Task: estimate the r²SCAN result for ReSi₃P₃ in No. 160.
Answer: magnetic moment 0.0 μ_B/atom

Task: estimate the r²SCAN result for BaSrTiGeO₆ in No. 216.
Answer: magnetic moment 0.0 μ_B/atom

Q: What does r²SCAN+rVV10, against HSE06's band edges give for Sb substituting for Te (SbTe) in Ag₂SiTeO₆ in No. 146?
A: The dopant acceptor ionization energy E_A − E_V is 0.86 eV and the min(E_T − E_V, E_C − E_T) for the deepest defect level is 0.86 eV.

Task: estimate the r²SCAN result for Mo₃₆Se₄₃ in No. 143.
Answer: compression modulus 34 GPa